Computed values

[optB88-vdW] Sn5Ge7 (P2), In substituting for Ge (site 4 of 4), 1 in 14 (remark: doubtful: it includes the strain energy of another functional's geometry): substitution energy = 0.34 eV
[SevenNet-0 (machine-learned potential)] Y6P3TeSe2 (P-1), Cl substituting for P (site 2 of 2), 1 in 9: substitution energy = 0.51 eV
[PBEsol] ScCuHfSe4 (Imma), Co substituting for Cu, 1 in 4: substitution energy = 1.07 eV
[r2SCAN+rVV10] Cs₂Sb₂Al₂O₇ (P3̄m1), point defect Rb_Cs, 1 out of 6: substitution energy = 0.05 eV
[PET-OMAD-S+D3(BJ) (machine-learned potential)] InSiTe₃ (P3̄1m), point defect Li_In, 1 out of 6: substitution energy = -0.23 eV
[r2SCAN] WCrCo2 (P4/mmm), Hf substituting for W, 1 in 8 (remark: doubtful): substitution energy = -0.05 eV
[LDA] Sn₃Ge₂ (C2), point defect In_Sn (site 1 of 6), 1 out of 18 (remark: doubtful: it includes the strain energy of another functional's geometry): substitution energy = 0.30 eV
[PBEsol] Ag₃PSe₄ (Pmn2₁), point defect Sn_P, 1 out of 4: substitution energy = -0.33 eV